| formula | case | functional | remark | result |
|---|---|---|---|---|
| bare ruthenium(0001) | reaction HfCp2Me2 → Hf(C5H5)Me2* + C5H5* (HfCp2Me2 = bis(cyclopentadienyl)dimethylhafnium), in-plane cell area 1.01 nm² | optB88-vdW//r2SCAN+rVV10 | not checked against measurements | energy change of reaction from isolated reactants to adsorbed products -3.10 eV |
| reaction Me-amd* → CH3NC(CH3)NCH2* + H* on Ni(111) | Me-amd: N,N'-dimethylacetamidinate | rev-vdW-DF2 | not checked against measurements | reaction energy E_rxn, non-interacting separate adsorbates -0.19 eV |
| Al(N(CH3)2)* dissociating to Al* + N(CH3)2* on CoAl(110) terminated by both Al and Co | - | r2SCAN+rVV10//rev-vdW-DF2 | this method puts whole depositions too far uphill; the slab's lower magnetic state isn't used | reaction energy E_rxn, non-interacting separate adsorbates 0.63 eV |
| the reaction CH3N* → CH3* + N* on N/Ti-terminated TiN(100) | - | optB88-vdW//rev-vdW-DF2 | not checked against measurements | reaction energy E_rxn, non-interacting separate adsorbates 1.21 eV |
| adsorbed acetylacetonate decomposing to CH3CCHC(CH3)O* + O* on an Al/Ni-terminated NiAl(110) slab | acac: acetylacetonate | optB88-vdW//rev-vdW-DF2 | not checked against measurements | reaction energy E_rxn, non-interacting separate adsorbates -0.11 eV |
| non-crystalline HfO2 with 6.7 surface OH groups per square nanometer | reaction C6H15OSi* + H* → C6H16OSi at a full inhibitor layer of butyl(dimethylamino)dimethylsilane (bound by SiMe2(nBu)(NMe2) + H* → SiC6H15* + C2H7N; 2.5 per nm²), in-plane cell area 1.19 nm² | HSE06-D3(BJ)//r2SCAN+rVV10 | r2SCAN+rVV10 missed its lab check on layers' densities and losses; one patch of a glass that a learned potential made; other bonds change too | ΔE_rxn to the separated products 1.87 eV; desorption energy E_des of the gas-phase product 1.58 eV |
| (2×1)-reconstructed Si(100) surface with each dimer atom capped by a single H | etch step (*Si)2SiH2 → the surface without it + SiH2(g) (SiH2 leaving; once the site has reacted with 1 H2), A_cell = 1.18 nm² | r2SCAN+rVV10 | this method missed its lab check on desorption | ΔE_rxn (to separated products) 4.89 eV |
| bare Mo(110) | reaction [C2H5S]* + MoO2Cl2 → Cl* + [C2H5S]MoO2Cl* at a full inhibitor layer of ethanethiol (bound by EtSH → C2H5S* + ½ H2; 5.9 per nm²), 1.54 nm² cell | rev-vdW-DF2//r2SCAN+rVV10 | not checked against measurements | energy change of reaction from isolated reactants to adsorbed products -1.13 eV; net reaction energy with reactants and products at infinite separation 1.13 eV |
| porous carbon-doped oxide (SiCOH) with a methyl-to-silicon ratio of 2:3 (Si27C18O45H54 supercell) | reaction Si-CH3 + HF → Si-F + CH4 of one molecule with one Si-CH3 bond, at one 1.84 Å bond picked for a low transition state, with the attacked Si bonded to O at 1.62, O at 1.62, O at 1.63 and C at 1.84 Å, and the leaving C to H at 1.09, H at 1.10, H at 1.10 and Si at 1.84 Å at angles of 110°, 111° and 111° to the bond | r2SCAN+rVV10 | this method missed its lab check on reaction energies; the glass is a bond-switching model | ΔE_rxn (vs. free molecule + empty glass, by-product removed to the gas phase, negative = favourable) -1.57 eV |
| reaction MoOCl4* + Si* → MoOCl3* + SiCl* on Si-terminated hexagonal MoSi2(10-11) | - | r2SCAN+rVV10//rev-vdW-DF2 | this method puts whole depositions too far uphill | reaction energy E_rxn, non-interacting separate adsorbates -0.36 eV |
| SiCl2F(a) → SiClF(a) + Cl(a) on the Si-terminated (111) face of TiSi2, Strukturbericht C54 | - | rev-vdW-DF2 | not checked against measurements | reaction energy E_rxn, non-interacting separate adsorbates 0.14 eV |
| surface reaction CH3NH2* → CH3NH* + H* on the Si-terminated IrSi(011) surface (axes b < a < c) | - | rev-vdW-DF2 | not checked against measurements | reaction energy E_rxn, non-interacting separate adsorbates 0.10 eV |
| dissociation step *WO(C2H4)F3 → *WOF3 + *C2H4 on the (110) facet of W | - | r2SCAN+rVV10//rev-vdW-DF2 | this method puts whole depositions too far uphill | reaction energy E_rxn, non-interacting separate adsorbates -0.85 eV |
| the reaction CH2CHCO* → CH2CCO* + H* on Rh(111) | - | optB88-vdW//rev-vdW-DF2 | not checked against measurements | reaction energy E_rxn, non-interacting separate adsorbates 0.27 eV |
| bare copper(111) | reaction [C5H7O2]* + HfCp(NMe2)3 → NMe2* + [C5H7O2]Hf(C5H5)(NMe2)2* (HfCp(NMe2)3 = (cyclopentadienyl)tris(dimethylamido)hafnium) at a full inhibitor layer of acetylacetone (enol) (bound by Hacac → C5H7O2* + ½ H2; 2.7 per nm²), in-plane cell area 1.48 nm² | optB88-vdW//r2SCAN+rVV10 | not checked against measurements; a product has no bond to the surface, and might desorb | energy change of reaction from isolated reactants to adsorbed products -1.75 eV |
| CH* → C* + H* on CH-precovered Ir(111) (7.8 CH/nm²) | slab cell with a surface area of 1.03 nm² | RPBE//rev-vdW-DF2 | not checked against measurements | reaction energy E_rxn, non-interacting separate adsorbates 0.97 eV |
| non-crystalline Al2O3 | reaction Al-O + HBr → Al-Br + H-O of one molecule with one Al-O bond, one typical site: 1.91 Å bond, attacked Al with 5 O neighbors, leaving O with 4 Al neighbors, angles to the bond 91°, 92° and 156° | r2SCAN on r2SCAN+rVV10 geometries | the same calculation in r2SCAN+rVV10 missed its lab check on reaction energies; a learned potential made the glass; other bonds change too; the search is unsure in glasses with a metal; the molecule falls apart with no barrier; the attacked bond doesn't fully break | reaction energy relative to the gas-phase molecule and the pristine glass (negative = exothermic) 3.44 eV |
| amorphous SiO2 | reaction Si-O + HCl → Si-Cl + H-O of one molecule with one Si-O bond, lowest found in a search over such bonds | rev-vdW-DF2 on r2SCAN+rVV10 geometries | the same calculation in r2SCAN+rVV10 missed its lab check on reaction energies; a learned potential made the glass | reaction energy relative to the gas-phase molecule and the pristine glass (negative = exothermic) -0.27 eV |
| reaction Mo(CH3NCH2)(N(CH3)2)* → Mo(N(CH3)2)* + CH3NCH2* on Si-terminated Mo3Si(110) | - | RPBE//rev-vdW-DF2 | this method puts whole depositions too far uphill | reaction energy E_rxn, non-interacting separate adsorbates 0.55 eV |
| CHNH2* → NH2* + CH* on the Mo/N-terminated β-Mo2N(001) surface | - | r2SCAN+rVV10//rev-vdW-DF2 | not checked against measurements | reaction energy E_rxn, non-interacting separate adsorbates -1.27 eV |
| CH3N(CH3)CH2CHN(CH3)CH3* dissociation to CH3N(CH3)CHCHN(CH3)CH3* + H* at the (0001) surface of cobalt | - | optB88-vdW//rev-vdW-DF2 | not checked against measurements | reaction energy E_rxn, non-interacting separate adsorbates -0.18 eV |
| the reaction SiClN(C(CH3)(NCH(CH3)2))(CH(CH3)2)* → SiN(C(CH3)(NCH(CH3)2))(CH(CH3)2)* + Cl* on Ni/Si-terminated NiSi(111) | - | optB88-vdW//rev-vdW-DF2 | not checked against measurements; the surface itself rearranges | reaction energy E_rxn, non-interacting separate adsorbates -0.76 eV |
| reaction Co(tmeda)Cl2* → Co(CH3N(CH3)CH2CHN(CH3)CH3)Cl2* + H* on Si-terminated CoSi2(111) | tmeda: tetramethylethylenediamine | RPBE//rev-vdW-DF2 | this method puts whole depositions too far uphill; a bond is so stretched that an adsorbate may be little more than its pieces | reaction energy E_rxn, non-interacting separate adsorbates 0.15 eV |
| fivefold-coordinated site on the α-AlF3 (01-12) surface | ligand transfer F* + SiCl4 → Cl* + SiFCl3, which hands Cl to a top Al atom (originally bonded to 5 F), 1.92 nm² slab cell | rev-vdW-DF2//r2SCAN+rVV10 | not checked against measurements; the ligand ends on another atom | reaction energy ΔE = E(separated products) − E(separated reactants) -0.13 eV; desorption energy of the product molecule 0.18 eV |
| decomposition of surface-bound SiH3SiH to surface-bound SiH3 and SiH on silicon-terminated TaSi2(10-12) | - | rev-vdW-DF2 | not checked against measurements | reaction energy E_rxn, non-interacting separate adsorbates -0.28 eV |
| H atom transfer from adsorbed CHNH to the Al-terminated Al3Ta(110) surface, leaving HCN* | - | optB88-vdW//rev-vdW-DF2 | not checked against measurements | reaction energy E_rxn, non-interacting separate adsorbates 0.51 eV |
| reaction AlCpCl2* → AlCpCl* + Cl* on Al-terminated γ-TiAl(110) | - | optB88-vdW//rev-vdW-DF2 | this method puts whole depositions too far uphill | reaction energy E_rxn, non-interacting separate adsorbates 0.17 eV |
| reaction Al(CH3CH(CH2)CH3)2(CH3CH(CH3)O)* → Al(CH3CH(CH2)CH3)(CH3CH(CH3)O)* + CH3CH(CH2)CH3* on Al-terminated Al3Ti(110) | - | rev-vdW-DF2 | this method puts whole depositions too far uphill | reaction energy E_rxn, non-interacting separate adsorbates -0.24 eV |
| (100)-oriented Si0.5Ge0.5 with a 2×1 surface whose dimer atoms each carry one H | etch step (*Ge)2SiH2 → the surface without it + SiH2(g) (SiH2 leaving; once the site has reacted with 1 H2), at the Si atom initially bonded to two H (1.49, 1.49 Å) and two Ge (2.38, 2.38 Å), 2.38 Å bond cleaved, 1.22 nm² surface cell | RPBE//r2SCAN+rVV10 | r2SCAN+rVV10 missed its lab check on desorption; one random arrangement of the alloy | ΔE_rxn (to separated products) 3.22 eV |
| Ir(CH3CH(CH2)CH3)F5* → IrF5* + CH3CH(CH2)CH3* on the Al/Ir-terminated IrAl(110) surface | - | optB88-vdW//rev-vdW-DF2 | this method puts whole depositions too far uphill; a bond is so stretched that an adsorbate may be little more than its pieces | reaction energy E_rxn, non-interacting separate adsorbates -0.38 eV |
| reaction cyclo[C(CH3)CH2CH2CHCH]* → MeCpH* + H* on Si-terminated PtSi(011) (axes b < a < c) | MeCpH: 1-methylcyclopentadiene | rev-vdW-DF2 | not checked against measurements | reaction energy E_rxn, non-interacting separate adsorbates -0.35 eV |
| hydroxylated m-ZrO2(-111) (4.5 bridging OH nm⁻²) | reaction OH* + CF3COOH → O2CCF3* + H2O (surface group's replacement), in-plane supercell area 1.33 nm² | rev-vdW-DF2//r2SCAN+rVV10 | not checked against measurements; the product isn't quite the equation's | net reaction energy including product desorption, from separated reactants to separated products -0.84 eV; reaction energy ΔE, separated reactants → adsorbed products (before desorption) -1.72 eV; desorption energy E_des (gaseous product) 0.87 eV |